Calculated properties

## Pt3Cu2Al3 (P4mm), neutral Cu-on-Al antisite (CuAl) (next to 6 Al, 4 Cu and 2 Pt), supercell of 32 atoms
r2SCAN+SOC results
density of states within about 0.4 eV of the Fermi energy: 0.339 states/eV per atom

## Pt4CuAgGa2 (Cmmm)
DFT (PBEsol) results
density of states within about 0.4 eV of the Fermi energy: 0.263 states/eV per atom
energy relative to the composition-weighted average of Pt2CuGa and Pt2AgGa in their I4/mmm forms: 10.98 meV atom⁻¹

## Fe2Si (P-3m1), Cr at the Si position (CrSi), 1 in every 12 substituted
r2SCAN meta-GGA results
remark: doubtful
density of states within about 0.4 eV of the Fermi energy: 0.506 states/eV per atom
spin polarisation of the electronic states near the Fermi level: 9.81 %
total magnetization of the cell: 22.7 μ_B
largest single-site spin moment (m_max): 2.792 μ_B

## SrIn4Ga3 (P4/mmm)
r2SCAN meta-GGA results
density of states within about 0.4 eV of the Fermi energy: 0.315 states/eV per atom

## La2Au4GaGe3 (C222), Sn substituting for Ge (4-fold site), 1 in 9
DFT (PBEsol) results
density of states within about 0.4 eV of the Fermi energy: 0.359 states/eV per atom

## Ir3Ni (P-6m2), neutral Ni-on-Ir antisite (NiIr) (next to 12 Ir), supercell of 36 atoms
r2SCAN meta-GGA results
density of states within about 0.4 eV of the Fermi energy: 1.339 states/eV per atom

## TiPt3Se8 (P-3m1), neutral Se vacancy (site 2 of 4), 36-atom cell
r2SCAN meta-GGA results
remark: doubtful: the average over energy may be far from the value at the Fermi level itself, and can even change the other way
density of states within about 0.4 eV of the Fermi energy: 0.290 states/eV per atom

## ordered Sn0.1Ge0.9 (Cm), In at the Ge position (InGe) (site 4 of 5), 1 in every 27 substituted
HSE06 hybrid DFT results
density of states within about 0.4 eV of the Fermi energy: 0.121 states/eV per atom

## Mg2Pt3Ga2 (R-3m), neutral interstitial Ga (Ga(i)), supercell of 28 atoms
r2SCAN+rVV10+SOC results
density of states within about 0.4 eV of the Fermi energy: 0.203 states/eV per atom

## La4Te2SeS (P2/m)
HISS results
density of states within about 0.4 eV of the Fermi energy: 0.364 states/eV per atom

## Au3Cu (Pm-3m), Zn substituting for Au, 1 in 24
HSE06 hybrid DFT results
density of states within about 0.4 eV of the Fermi energy: 0.250 states/eV per atom

## CaNiGa6 (P4/mmm)
SG4 results
density of states within about 0.4 eV of the Fermi energy: 0.278 states/eV per atom

## Pt2Sn3 (P63/mmc), Sc at the Sn position (ScSn) (10-fold site), 16.7% Sc substitution
DFT-LDA results
density of states within about 0.4 eV of the Fermi energy: 0.316 states/eV per atom

## La3Pt3Ge (P-1)
MS0 results
density of states within about 0.4 eV of the Fermi energy: 0.695 states/eV per atom

## WReS2Te2 (Cm)
r2SCAN+SOC results
density of states within about 0.4 eV of the Fermi energy: 0.196 states/eV per atom

## MoCr2 (Fd-3m), neutral Mo-on-Cr antisite, 24-atom cell
vdW-DF2 results
density of states within about 0.4 eV of the Fermi energy: 1.299 states/eV per atom